1. gadolinium orthovanadate (space group P2/c), lattice fixed to that of GdTaO₄: DFT (PBEsol) average distance from each atom to its closest neighbor 1.873 Å, average nearest-neighbor distance at the 6-coordinate V site 1.976 Å
2. cubic antiperovskite Ca3GeO (space group Pm-3m), +3% biaxial strain in the (001) plane, other dimensions held: r2SCAN meta-GGA average distance from each atom to its closest neighbor 2.591 Å, shortest O nearest-neighbour distance 2.358 Å, longest O–neighbour distance in the first coordination sphere 2.428 Å
3. MoCo3 (space group I4/mmm), on the lattice of CrCo3: DFT (PBEsol) average distance from each atom to its closest neighbor 2.436 Å, average nearest-neighbor distance at the 12-coordinate Mo site 2.436 Å
4. As₃GaIn₂ (space group C2/m), +2% (001) biaxial strain, out-of-plane dimension fixed: DFT (PBEsol) average distance from each atom to its closest neighbor 2.665 Å, shortest Ga nearest-neighbour distance 2.719 Å, longest Ga–neighbour distance in the first coordination sphere 3.300 Å
5. La4GeSi3 (space group Pmm2), +1.5% biaxial strain in the (001) plane, other dimensions held: r2SCAN meta-GGA average distance from each atom to its closest neighbor 2.898 Å, shortest La nearest-neighbour distance 3.195 Å, longest La–neighbour distance in the first coordination sphere 3.357 Å
6. C₁₇H₁₀N₅O₈Se₄ (space group P1̄), lattice fixed to that of C₁₇H₁₀N₅O₈S₄: rVV10 average distance from each atom to its closest neighbor 1.252 Å, average nearest-neighbor distance at the 2-coordinate Se site 1.894 Å
7. gold (space group Fm3̄m), uniaxial strain ε = +1.2% along [110]: r2SCAN meta-GGA (remark: doubtful: the k-mesh, or the interpolation on it, may be too coarse) average distance from each atom to its closest neighbor 2.909 Å, shortest Au nearest-neighbour distance 2.909 Å, mean transverse strain ε_trans -0.670 %
8. Ni2PdSn2 (space group P3m1), +1.5% biaxial strain in the (0001) plane, other dimensions held: r2SCAN meta-GGA average distance from each atom to its closest neighbor 2.563 Å, shortest Sn nearest-neighbour distance 2.481 Å, longest Sn–neighbour distance in the first coordination sphere 2.898 Å